{"formula": "In-Zn-O in the amorphous phase (In:Zn at. ratio 5:1)", "case": "In atom (bonded to 5 O; 2.27 Å from the defect) at an O vacancy holding two H (charge 0; as two H on metals; the missing O was bonded to 3 In; nearest metals In at 1.8 Å, In at 2.3 Å, In at 2.4 Å, In at 3.1 Å and In at 3.3 Å)", "xc": "LAK on r²SCAN geometries", "remark": "such values missed their lab check, which had only other elements; a learned potential made the glass", "nuclear quadrupole interaction constant C_Q(¹¹⁵In) [MHz]": 291}
{"formula": "Ni2Al3", "sg": "P-3m1, #164", "case": "vacancy-assisted Bi migration, Al-substitutional, in a pair with V_Al, rich limits at Δμ_i = 0 or zero vacancy formation energy, whichever is reached first, without other compounds", "xc": "RPBE on r²SCAN geometries", "remark": "the same calculation in r2SCAN missed its lab check; an upper bound; diffusion in real samples may be far faster", "E_a for diffusion, equilibrium c_v, Ni-rich [eV]": 2.33, "E_a for diffusion, equilibrium c_v, Al-rich [eV]": 3.33}